DFT results

1. In3Ga4P6As in R3m: GFN1-xTB (tight binding) average volume per atom 24 Å³/atom
2. HfSeTe in P3m1, no. 156, +1% isotropic strain within the (0001) plane: rVV10 average volume per atom 29 Å³/atom
3. RuGa$_2$ in Fddd, no. 70, +2.25% isotropic strain within the (001) plane: WC average volume per atom 15 Å³/atom
4. InGaAlN$_3$ in P3m1, no. 156, -2% isotropic strain within the (11$\bar{2}$0) plane: PET-OMat-S (machine-learned potential) average volume per atom 12 Å³/atom
5. CoCu2SiSe4 in I-42m: r2SCAN (remark: not the ground state) average volume per atom 21 Å³/atom
6. NaRb2TlF6 in R-3, -2.25% biaxial strain in the (0001) plane: PBEsol average volume per atom 17 Å³/atom
7. Ca$_4$SeSF$_4$ in C2/m, no. 12: PBEsol average volume per atom 17 Å³/atom
8. HfRuAl$_2$ in F$\bar{4}$3m, no. 216: PET-OMAD-S (machine-learned potential) average volume per atom 16 Å³/atom